{"compound": "Mg(VO)2(PO4)2", "space_group": "C2/m", "method": "r2SCAN+U", "largest local moment [μB]": 0.72, "μ0M [T]": 0.00, "energy change from FM to the most stable non-FM ordering [meV per magnetic atom]": -1}
{"compound": "Pa2GeS", "space_group": "P4/mmm", "method": "r2SCAN, quasi-harmonic to first order", "average linear CTE at room temperature (r2SCAN) [10⁻⁶/K]": 6.9, "linear thermal expansivity α averaged from 300 K to 1000 K using the r2SCAN meta-GGA [10⁻⁶/K]": 7.7, "mode-averaged Grüneisen parameter at room temperature calculated with the r²SCAN functional": 1.43, "(∂P/∂T)_V at room temperature (r2SCAN) [MPa/K]": 2.50}